Computed values

Compound; Space group; System; Method; Remark; Result
rock-salt HfN; Fm-3m; +2% biaxial strain in the (111) plane; MS-PBEl; -; "(ρλ)_ab 6.825 10⁻¹⁶ Ω m²; c-axis resistivity–mean free path product 7.009 10⁻¹⁶ Ω m²; elastic strain energy 13.29 meV/atom; average in-plane stress (σxx + σyy)/2 (tensile > 0) 9.246 GPa"
VW3; No. 123; -; r2SCAN+D3(BJ); -; "(ρλ)_ab 10.72 10⁻¹⁶ Ω m²; c-axis resistivity–mean free path product 10.11 10⁻¹⁶ Ω m²; total energy with respect to the Fm-3m structure 12.20 meV/atom"
fcc platinum; -; ε = +3% along [001], all other strain components zero; WC; -; "(ρλ)_ab 3.558 10⁻¹⁶ Ω m²; c-axis resistivity–mean free path product 3.640 10⁻¹⁶ Ω m²; elastic strain energy 14.40 meV/atom; σ_uniaxial (tensile > 0) 9.296 GPa"
YNiCuZn; No. 160; -; r2SCAN+rVV10; -; "(ρλ)_ab 8.170 10⁻¹⁶ Ω m²; c-axis resistivity–mean free path product 17.20 10⁻¹⁶ Ω m²"
SrCu2Ga3; No. 191; -; GGA-PBEsol; -; "(ρλ)_ab 12.97 10⁻¹⁶ Ω m²; c-axis resistivity–mean free path product 13.23 10⁻¹⁶ Ω m²; Poisson's ratio (Voigt–Reuss–Hill average) 0.240; longitudinal wave velocity of the polycrystalline aggregate 4.655 km s⁻¹; vt (polycrystal) 2.723 km s⁻¹; Debye temperature (elastic) 348.2 K"
YTiWIr2; No. 119; -; GGA-PBEsol; -; "(ρλ)_ab 11.60 10⁻¹⁶ Ω m²; c-axis resistivity–mean free path product 19.66 10⁻¹⁶ Ω m²; Poisson's ratio (Voigt–Reuss–Hill average) 0.355; longitudinal wave velocity of the polycrystalline aggregate 4.645 km s⁻¹; vt (polycrystal) 2.200 km s⁻¹; Debye temperature (elastic) 276.4 K"
WVC2; No. 166; -; r²SCAN; -; "(ρλ)_ab 5.691 10⁻¹⁶ Ω m²; c-axis resistivity–mean free path product 6.006 10⁻¹⁶ Ω m²"
TiNbIn2; P4/mmm; -; r²SCAN; -; "(ρλ)_ab 13.92 10⁻¹⁶ Ω m²; c-axis resistivity–mean free path product 16.73 10⁻¹⁶ Ω m²"
V2CGe; No. 160; -; r²SCAN; -; "(ρλ)_ab 11.52 10⁻¹⁶ Ω m²; c-axis resistivity–mean free path product 15.96 10⁻¹⁶ Ω m²"
AuNi2Sn; No. 123; -; N12; -; "(ρλ)_ab 10.54 10⁻¹⁶ Ω m²; c-axis resistivity–mean free path product 16.25 10⁻¹⁶ Ω m²"
ZrCuGa; No. 187; -; GGA-PBEsol; -; "(ρλ)_ab 25.58 10⁻¹⁶ Ω m²; c-axis resistivity–mean free path product 45.53 10⁻¹⁶ Ω m²; Poisson's ratio (Voigt–Reuss–Hill average) 0.248; longitudinal wave velocity of the polycrystalline aggregate 5.623 km s⁻¹; vt (polycrystal) 3.256 km s⁻¹; Debye temperature (elastic) 425.7 K"
TaW2Ga; P4/mmm; on the lattice of TaV2Ga; r²SCAN; -; "(ρλ)_ab 13.71 10⁻¹⁶ Ω m²; c-axis resistivity–mean free path product 6.755 10⁻¹⁶ Ω m²"
NbAuAl; No. 187; -; GAM; -; "(ρλ)_ab 13.56 10⁻¹⁶ Ω m²; c-axis resistivity–mean free path product 17.88 10⁻¹⁶ Ω m²"
VRuSi; I4mm; on the lattice of MoRuSi; GGA-PBEsol; -; "(ρλ)_ab 13.61 10⁻¹⁶ Ω m²; c-axis resistivity–mean free path product 8.057 10⁻¹⁶ Ω m²"
fcc palladium; -; ε = +1.6% along [111], all other strain components zero; rSCAN; -; "(ρλ)_ab 4.244 10⁻¹⁶ Ω m²; c-axis resistivity–mean free path product 4.921 10⁻¹⁶ Ω m²; elastic strain energy 3.059 meV/atom; σ_uniaxial (tensile > 0) 4.070 GPa"
La2Co2I; P-6m2; -; GGA-PBEsol; -; "(ρλ)_ab 16.57 10⁻¹⁶ Ω m²; c-axis resistivity–mean free path product 728.9 10⁻¹⁶ Ω m²; Poisson's ratio (Voigt–Reuss–Hill average) 0.314; longitudinal wave velocity of the polycrystalline aggregate 3.777 km s⁻¹; vt (polycrystal) 1.967 km s⁻¹; Debye temperature (elastic) 226.5 K"
RuPt3; No. 123; -; r²SCAN; -; "(ρλ)_ab 4.729 10⁻¹⁶ Ω m²; c-axis resistivity–mean free path product 7.886 10⁻¹⁶ Ω m²"
LaZnSbN; No. 160; at the lattice parameters of LaZnAsN; r²SCAN; -; "(ρλ)_ab 14.66 10⁻¹⁶ Ω m²; c-axis resistivity–mean free path product 39.57 10⁻¹⁶ Ω m²"
TiRh4; No. 87; -; GGA-PBEsol; -; "(ρλ)_ab 11.96 10⁻¹⁶ Ω m²; c-axis resistivity–mean free path product 12.93 10⁻¹⁶ Ω m²; Poisson's ratio (Voigt–Reuss–Hill average) 0.285; longitudinal wave velocity of the polycrystalline aggregate 6.269 km s⁻¹; vt (polycrystal) 3.436 km s⁻¹; Debye temperature (elastic) 476.1 K"
HfAu; No. 123; -; GGA-PBEsol; -; "(ρλ)_ab 5.602 10⁻¹⁶ Ω m²; c-axis resistivity–mean free path product 8.684 10⁻¹⁶ Ω m²"
HfZrGeP; No. 160; -; r²SCAN; -; "(ρλ)_ab 15.23 10⁻¹⁶ Ω m²; c-axis resistivity–mean free path product 22.24 10⁻¹⁶ Ω m²"
MgCu2B2; No. 139; -; r²SCAN; doubtful: two programs disagree under PBEsol; (ρλ)_ab 11.87 10⁻¹⁶ Ω m²
NbCu2Al3; No. 123; -; GGA-PBEsol; -; "(ρλ)_ab 11.52 10⁻¹⁶ Ω m²; c-axis resistivity–mean free path product 11.45 10⁻¹⁶ Ω m²; Poisson's ratio (Voigt–Reuss–Hill average) 0.318; longitudinal wave velocity of the polycrystalline aggregate 6.053 km s⁻¹; vt (polycrystal) 3.130 km s⁻¹; Debye temperature (elastic) 432.6 K"
Pd2Cu3In; P-62m; -; GGA-PBEsol; -; "(ρλ)_ab 8.979 10⁻¹⁶ Ω m²; c-axis resistivity–mean free path product 7.792 10⁻¹⁶ Ω m²; Poisson's ratio (Voigt–Reuss–Hill average) 0.348; longitudinal wave velocity of the polycrystalline aggregate 4.410 km s⁻¹; vt (polycrystal) 2.127 km s⁻¹; Debye temperature (elastic) 294.7 K"
Y2PtNi; P4/mmm; -; GGA-PBEsol; -; "(ρλ)_ab 8.794 10⁻¹⁶ Ω m²; c-axis resistivity–mean free path product 9.348 10⁻¹⁶ Ω m²; Poisson's ratio (Voigt–Reuss–Hill average) 0.332; longitudinal wave velocity of the polycrystalline aggregate 4.184 km s⁻¹; vt (polycrystal) 2.099 km s⁻¹; Debye temperature (elastic) 259.9 K"
Be2Nb; No. 191; -; r²SCAN; -; "(ρλ)_ab 24.01 10⁻¹⁶ Ω m²; c-axis resistivity–mean free path product 5.968 10⁻¹⁶ Ω m²"
RuCu2; No. 164; -; r²SCAN; -; "(ρλ)_ab 5.487 10⁻¹⁶ Ω m²; c-axis resistivity–mean free path product 9.197 10⁻¹⁶ Ω m²"
TiIr; P4/mmm; -; GGA-PBEsol; -; "(ρλ)_ab 7.030 10⁻¹⁶ Ω m²; c-axis resistivity–mean free path product 5.007 10⁻¹⁶ Ω m²"
VTa2W3; No. 123; -; GGA-PBEsol; -; "(ρλ)_ab 5.971 10⁻¹⁶ Ω m²; c-axis resistivity–mean free path product 7.394 10⁻¹⁶ Ω m²; Poisson's ratio (Voigt–Reuss–Hill average) 0.372; longitudinal wave velocity of the polycrystalline aggregate 4.609 km s⁻¹; vt (polycrystal) 2.078 km s⁻¹; Debye temperature (elastic) 278.2 K"
CaLaTeSe; No. 160; -; r²SCAN; -; "(ρλ)_ab 20.43 10⁻¹⁶ Ω m²; c-axis resistivity–mean free path product 29.50 10⁻¹⁶ Ω m²"
Ti2AuNiAl2; No. 187; -; GGA-PBEsol; -; "(ρλ)_ab 24.89 10⁻¹⁶ Ω m²; c-axis resistivity–mean free path product 4.283 10⁻¹⁶ Ω m²; Poisson's ratio (Voigt–Reuss–Hill average) 0.321; longitudinal wave velocity of the polycrystalline aggregate 5.450 km s⁻¹; vt (polycrystal) 2.801 km s⁻¹; Debye temperature (elastic) 380.0 K"
Sc2GeSe; R-3m; -; GGA-PBEsol; -; "(ρλ)_ab 29.34 10⁻¹⁶ Ω m²; c-axis resistivity–mean free path product 40.87 10⁻¹⁶ Ω m²"